Within WC, a 2D sheet of ordered In0.5Al0.375Ga0.125Se0.5Te0.5 (remark: doubtful: it includes the strain energy of another functional's geometry) is found to have an energy of mixing from InGaSeTe and InAlSeTe as such sheets of -2.285 meV/atom. Within PET-OMAD-S (machine-learned potential), a 2D sheet of ordered In0.5Al0.125Ga0.375Se0.5Te0.5 (remark: doubtful: the cell and its end members may not have kept one structure) is found to have an energy of mixing from InGaSeTe and InAlSeTe as such sheets of -1.771 meV/atom. A sheet of In3AlGa2Se3Te3 was studied in PET-OMat-S (machine-learned potential) (remark: doubtful: the cell and its end members may not have kept one structure), where its energy of mixing from InGaSeTe and InAlSeTe as such sheets equals -4.538 meV/atom.